First-principles data

| Crystal | System | Theory | Remark | Thermochemical threshold energy at 0 K [eV] |
|---|---|---|---|---|
| gas-phase dissociative electron attachment e⁻ + GaMe(CF3) → GaMe + CF3⁻ | - | CCSD(T)//ωB97X-D3(BJ) | not checked against measurements | -0.36 |
| gas-phase ion-pair formation e⁻ + NHEt → NEt⁺ (rearranged) + H⁻ + e⁻ | parent molecule: ethylaminyl radical | CCSD(T)//ωB97X-D3(BJ) | not checked against measurements | 9.86 |
| gas-phase dissociative electron attachment e⁻ + Ti(NH2)(NMe2) → Ti(NH2)⁻ + NMe2 | - | r2SCAN-D4//ωB97X-D3(BJ) | not checked against measurements; a structure keeps a stray imaginary mode | 3.01 |
| gas-phase DEA reaction IrO<sub>2</sub>Cl + e⁻ → IrO<sub>2</sub>⁻ + Cl | - | r2SCAN-D4//ωB97X-D3(BJ) | not checked against measurements | 0.27 |
| polar dissociation of an isolated ZrCl<sub>2</sub>(NH<sub>2</sub>) molecule to ZrCl<sub>2</sub>⁺ and NH<sub>2</sub>⁻ by electron impact | - | PBE0-D3(BJ)//ωB97X-D3(BJ) | not checked against measurements | 11.13 |
| the gas-phase dissociative electron attachment e⁻ + MnCl(CO)2 → MnCl(CO)⁻ + CO | - | PBE0-D3(BJ)//ωB97X-D3(BJ) | not checked against measurements | -0.49 |
| gas-phase ion-pair formation e⁻ + PH2(NEtMe) → PH2⁻ + NEtMe⁺ (rearranged) + e⁻ | - | ωB97M-V//ωB97X-D3(BJ) | not checked against measurements | 6.76 |
| gas-phase ion-pair formation e⁻ + InMe(CF3) → InMe⁺ + CF3⁻ + e⁻ | - | ωB97M-V//ωB97X-D3(BJ) | not checked against measurements | 6.83 |